Within r2SCAN+rVV10, an F atom (bonded to Mo, and to Cu of the surface; one of 3 alike) of intact adsorbed MoF6 on bare Cu(111) (coverage 1.14 per nm²) is found to have a bonded F–Mo distance of 1.96 Å, a F–Cu bond length to the surface of 2.07 Å and a height h above the top non-H atom of the adsorbate-free slab of 2.1 Å. Within r2SCAN+rVV10, an F atom (bonded to Mo, and to Ru of the surface; one of 3 alike) of intact adsorbed MoF6 on Ru(0001) with one hcp-bound O atom per four top-layer Ru atoms (2×2 periodicity) (at a coverage of 0.99/nm²) (remark: partly dissociated, with a bond stretched by over 18%) is found to have a bonded F–Mo distance of 2.11 Å, a F–Ru bond length to the surface of 2.13 Å and a height h above the top non-H atom of the adsorbate-free slab of 0.8 Å.